Computed values

- ⅔ H + ⅓ I on Si(111) at +0.5% strain: VASP (PBE) ΔE_graft -0.247 eV per site, electron affinity energy 4.45 eV